Calculated properties

Calculations on ordered Ga₀.₈Al₀.₂Sb (I4̄, no. 82) with GGA-PBEsol (remark: doubtful) yield a ρ_calc of 5.286 g/cm^3.
With GGA-PBEsol, we obtain for TiPtAl2 (Pmn21) a ρ_calc of 8.218 g/cm^3, an avg. NN distance r_NN of 2.686 Å, an a-axis lattice constant of 4.350 Å, a lattice parameter b of 5.038 Å, a c-axis length of 5.476 Å and a ⟨d_NN⟩ (Pt site, 12-fold coordination) of 2.761 Å.